formula	case	functional	remark	result
α-cristobalite SiO2(101) slab bearing 4.9 single silanols (≡Si-OH) per square nanometer of surface	band of the C-C stretch of CH3 bonded to C (mixed with the skeletal bend at C bonded to three C and Hf; 2 modes per cell) at the reacting site after the step O-H* + Hf(MeCp)2Me(OMe) → O-Hf(MeCp)2Me* + MeOH, cell area 1.6 nm²	r2SCAN+rVV10	not checked against measurements; the product may have lower forms	integrated IR absorption intensity per cell, polarised along the surface normal 0.5 km/mol
hydroxylated monoclinic HfO2(-111) with terminal and bridging OH densities of 2.3 and 2.3 nm⁻² respectively	band of the Hf-O stretch of OH bonded to Hf (mixed with the torsion of OH bonded to Hf; one mode per cell) at the reacting site before the step O-H* + AlMe3 → O-AlMe2* + CH4, cell area 1.3 nm²	r2SCAN+rVV10	not checked against measurements	integrated IR absorption intensity per cell, polarised along the surface normal 2.7 km/mol
(110)-oriented silicon with hydrogen surface termination outside the reaction site	band of the twist of SiH2 bonded to C and Si (mixed with the rock of CH3 bonded to Si; bend of SiH bonded to three Si; one mode per cell) at the reacting site after the step SiH3CH3(g) → SiH2CH3* + H* (at two bonded surface atoms (bare Si and bare Si)), cell area 1.3 nm²	rev-vdW-DF2	not checked against measurements; the product may have lower forms	integrated IR absorption intensity per cell, polarised along the surface normal 1.4 km/mol
β-Si3N4(0001) surface terminated with 6.0 NH2 and 6.0 NH per nm²	band of the scissor of NH2 bonded to Si (the higher in wavenumber of 2 such; one mode per cell) at the reacting site after the step Ru(chd)(CO)3 → Ru(chd)(CO)2* + CO (chd = 1,3-cyclohexadiene), cell area 1.5 nm²	r2SCAN+rVV10	not checked against measurements; the product may have lower forms	integrated IR absorption intensity per cell, polarised along the surface normal 21 km/mol
surface-hydroxylated α-Al2O3(1-102) with both non-bridging (4.1 nm⁻²) and bridging (4.1 nm⁻²) OH	band of the bend of OH bonded to Al (one mode per cell) at the reacting site before the step O-H* + SiMe3(NMe2) → O-SiMe3* + HNMe2, cell area 1.2 nm²	PBEsol	not checked against measurements; rough, from few k-points	IIR per cell (in-plane, x + y) 150 km/mol
amorphous InGaZnO4 with a surface OH density of 6.9 nm⁻²	band of the W-F stretch of F bonded to W (mixed with the bend of OH bonded to two Zn; the lower in wavenumber of 2 such; one mode per cell) at the reacting site before the step O-H* + O-WF5* → (O)2WF4* + HF (earlier: WF6 binds at O-H and loses F as HF), cell area 1.2 nm²	PBEsol	not checked against measurements; one small patch, and a learned potential made the glass	integrated IR absorption intensity per cell, polarised along the surface normal 18 km/mol
Ru(0001), with a quarter layer of O in hcp hollows (2×2)	band of the bend of CH bonded to two C and Pt (the 2nd highest in wavenumber of 5 such; one mode per cell) at the reacting site after the step Pt(MeCp)Me3 → C9H15Pt* + H* (Pt(MeCp)Me3 dissociates at a C-H bond of the ring's methyl), 1.0 nm² cell	r2SCAN+rVV10	not checked against measurements; the product may have lower forms	integrated IR absorption intensity per cell, polarised along the surface normal 0.0 km/mol